Simulation summary

Zr₂AgAl₂ in #127, (100) surface plane, 9.9-Å-thick slab by r²SCAN+SOC -> WF 3.79 eV
Sc₆Ru₅Co in #71, (001) surface plane, 6.7-Å-thick slab by DFT-PBEsol -> WF 4.34 eV
LaVO3 in Pnma, (100) surface, 8.2 Å film by DFT-PBEsol (remark: not the ground state) -> density of electronic states g(E) within roughly 0.2 eV on either side of the Fermi level 0.510 states/eV per atom, electron spin polarization in an energy window around E_F 99.18 %, maximum atom-resolved spin moment 1.493 μ_B
Ti4Ni3 in R-3, Mn substituting for Ti (site 1 of 3), 1 in 16 by hybrid DFT (HSE06) -> density of electronic states g(E) within roughly 0.4 eV on either side of the Fermi level 0.650 states/eV per atom
In₂NP in #8, neutral vacant P site (Va_{P}) (site 2 of 3), 36-atom supercell, elemental reference states by DFT (r2SCAN) -> formation energy E_f 1.51 eV
Sr₂Ca₄La in #156, (112̄0) surface plane, 7.8-Å-thick slab by DFT (r2SCAN) -> average nearest-neighbour interatomic distance 3.773 Å, film thickness measured between the outermost atomic centers 6.715 Å, minimum atomic pair distance r_min 3.166 Å
ZnGaBi in #216, neutral vacant Ga site (Va_{Ga}), 24-atom supercell, elemental reference states by WC (remark: doubtful) -> formation energy E_f 0.21 eV
IrCuAl in I4mm by DFT-PBEsol -> volume per atom 12.9 Å3/atom
SrMgZn in #129, (100) surface plane, 9.0-Å-thick slab by HSE03 (remark: doubtful: it includes the strain energy of another functional's geometry) -> specific surface energy 0.63 J m⁻²
TaNb₅Cd₄ in #65 by PET-MAD-S 1.6 (machine-learned potential) -> transverse acoustic velocity v_T in polycrystalline form 2.099 km s⁻¹, Debye characteristic temperature from elastic data 261.1 K
RuRhCoAl in #156, (112̄0) surface plane, 5.4-Å-thick slab by r²SCAN+rVV10 -> specific surface energy 2.59 J m⁻²
Ag₂Al in #129, In substituting for Ag (In_{Ag}) (next to 12 Ag), 1 in every 16 substituted by hybrid DFT (HSE06) (remark: doubtful) -> density of electronic states g(E) within roughly 0.4 eV on either side of the Fermi level 0.316 states/eV per atom
InCdTiCl₆ in #149 by HSEsol -> orientationally averaged effective hole mass (harmonic average) 4.423 mₑ, maximum atom-resolved spin moment 0.879 μ_B
Mg₁₄GaSn in #187, neutral vacant Mg site (Va_{Mg}) (next to 2 Ga and 10 Mg), 32-atom supercell, elemental reference states by MS-PBEl (remark: doubtful: it includes the strain energy of another functional's geometry) -> formation energy E_f 0.68 eV
Sr₂IrGe in #38 by MACE-MPA-0 (machine-learned potential) -> heat of formation -0.46 eV/atom
GeSi₂ in #141 by r²SCAN+rVV10 -> volume per atom 20.8 Å3/atom
Ni3In in Pm-3m, Ca substituting for Ni, 1 in 24 by r²SCAN+rVV10 -> ΔE_sub 1.32 eV
Fr₄HfTe₄ in #121, (110) surface plane, 10.9-Å-thick slab by hybrid DFT (HSE06) -> calculated VBM–CBM gap 2.55 eV
CsTlTeSe₂ in #12, (010) surface plane, 5.4-Å-thick slab by DFT-PBEsol -> calculated direct band gap 1.081 eV
CdZn₃S₂Se₂ in #38, As substituting for S (As_{S}) (next to 2 Cd and 2 Zn), 25% As doping by DD-r²SCANH -> calculated E_gap (HOMO-LUMO) 0.000 eV
Sr₄Mg₅La in #123, (101) surface plane, 12.0-Å-thick slab by DFT (r2SCAN) -> WF 2.90 eV
L12 VPd₃ by DFT (r2SCAN) (remark: not the ground state) -> lattice parameter along the a axis 3.882 Å
CsCuBi₂S₄ in #11, Se substituting for S (Se_{S}) (next to 4 Bi), 1 in every 16 substituted by hybrid DFT (HSE06) (remark: doubtful: the cells may differ in a second way, such as a distortion that only some of them made, so their differences needn't come from the stated change) -> lattice parameter along the a axis 4.136 Å, cell parameter along the b axis 14.42 Å, unit cell dimension c 7.442 Å, atomic volume change ΔΩ/Ω_0 1.952 %
Mg₆LaCu₂ in #123, Au substituting for Mg (Au_{Mg}) (site 2 of 3), 1 in every 24 substituted by DFT (LDA) -> density of electronic states g(E) within roughly 0.4 eV on either side of the Fermi level 0.551 states/eV per atom